Calculated properties

Crystal & Space group & System & Method & Remark & Result \\
\hline
rock-salt ScN & No. 225 & Pd substituting for Sc, sublattice concentration 1/16 & DFT (PBEsol) & - & density of states within about 0.4 eV of the Fermi level 0.135 states/eV per atom \\
(001) CuHf$_{2}$Si$_{4}$ surface & No. 63 & t$_{film}$ = 7.3 Å & r2SCAN meta-GGA & - & work function 4.33 eV \\
Co8Fe5RuNi2 & Fmm2 & - & DFT (PBEsol) & - & volume 10.8 Å³ per atom \\
MnSb2S4 & P-1 & Br substituting for S (site 2 of 4), 1 in 16 & TM & not the ground state; doubtful: the moment doesn't fit the electron count, so bands are partly filled on this k-mesh & net spin moment of the cell 20.21 μB; largest spin moment on one atom 4.314 μB \\
OsGa2 & Fddd & (001) surface, 6.5 Å film & r2SCAN meta-GGA & - & work function 4.58 eV \\
Hf3TaRu2 & P4/mmm & neutral Hf vacancy (8-fold site), 24-atom cell, from the pure elements & vdW-DF2 & doubtful: it includes the strain energy of another functional's geometry & formation energy 2.72 eV \\
(010) honeycomb layered Na$_{3}$SbCo$_{2}$O$_{6}$ surface & - & t$_{film}$ = 4.5 Å & r2SCAN+rVV10 & doubtful: it includes the strain energy of another functional's geometry & surface energy 1.06 J/m² \\
(100) GaB$_{2}$P$_{3}$ surface & No. 44 & t$_{film}$ = 8.4 Å & HSE06 hybrid DFT & - & ionization potential 5.94 eV \\
(100) AlPdRhZr surface & No. 119 & t$_{film}$ = 8.3 Å & optB86b-vdW & doubtful: it includes the strain energy of another functional's geometry & surface energy 1.95 J/m² \\
Ga$_{3}$In$_{3}$STe$_{5}$ & No. 8 & - & rVV10 & - & calculated smallest direct gap 0.321 eV \\
Cu & - & Co on a lattice site, x_Co = 6.25% & r2SCAN meta-GGA & - & lattice constant a 3.583 Å; mean distance from the doped site to its 12 nearest neighbours 2.533 Å; change in volume per atom 0.301 % \\
(100) ordered Cd$_{0.2}$Hg$_{0.6}$Zn$_{0.2}$Te surface & No. 44 & t$_{film}$ = 6.8 Å & r2SCAN meta-GGA & - & surface energy 0.22 J/m² \\
Co$_{7}$Ge$_{3}$Si & No. 156 & Fe substituting for Co (next to 6 Co, 2 Ge and 3 Si), sublattice concentration 1/21 & r2SCAN meta-GGA & - & net spin moment of the cell 19.73 μB; largest spin moment on one atom 2.341 μB \\
Ti2ZnN & P63/mmc & Si substituting for Zn, 25% Si & WC & - & density of states within about 0.4 eV of the Fermi level 0.522 states/eV per atom \\
(110) B2 ZnRh surface & - & t$_{film}$ = 14.7 Å & BLYP & - & work function 4.29 eV \\
AlB2-type YB$_{2}$ & - & Cd substituting for Y, sublattice concentration 1/8 & SG4 & - & density of states within about 0.4 eV of the Fermi level 0.282 states/eV per atom \\